Simulation summary

Crystal  System  Method  Remark  Isotropic HFCC of ²⁹Si [MHz]  A_dip(²⁹Si) (A∥ = A_iso + 2A_dip) [MHz]
Si  antimony–vacancy complex (Sb_Si–V_Si), charge 0, spin 1/2, about Cs symmetry, nucleus: Si with 4 Si at 2.34 to 2.38 Å, 5.92 Å from the atom with the most spin, mean of 2 alike  HSE  the ground state is unsure; the isotropic part lacks core polarization  -12.3  -2.76
4H-SiC  magnesium replacing silicon (Mg_Si), 4H polytype, charge 0, spin 1, on the quasi-cubic site of Si, about Cs symmetry, nucleus: Si with 4 C at 1.85 to 1.89 Å, 1.85 Å from the atom with the most spin, mean of 2 alike  DD-PBE0 on HSE06 geometries  the isotropic part lacks core polarization  12.4  -0.41